{"formula": "ScTiMo4", "sg": "F-43m", "xc": "PET-MAD-S 1.6 (machine-learned potential)", "formation energy [eV atom⁻¹]": -0.04}
{"formula": "K2CdFCl3", "sg": "Immm", "xc": "DFT (PBEsol)", "formation energy [eV atom⁻¹]": -1.86}
{"formula": "Ba2AlNbO6", "sg": "P4/mmm", "xc": "DFT (r2SCAN)", "formation energy [eV atom⁻¹]": -3.23}
{"formula": "Ba2Te3S", "sg": "P1", "xc": "DFT (r2SCAN)", "formation energy [eV atom⁻¹]": -1.45}
{"formula": "Ba2TiS2Se2", "sg": "I4/mmm", "xc": "DFT (r2SCAN)", "formation energy [eV atom⁻¹]": -2.06}
{"formula": "Ta2MoSi", "sg": "Ama2", "xc": "DFT (r2SCAN)", "formation energy [eV atom⁻¹]": -0.38}
{"formula": "CaHfSiO5", "sg": "C2/c", "xc": "DFT (LDA)", "formation energy [eV atom⁻¹]": -3.62}
{"formula": "KRhS2", "sg": "P-3m1", "xc": "DFT (r2SCAN)", "formation energy [eV atom⁻¹]": -0.96}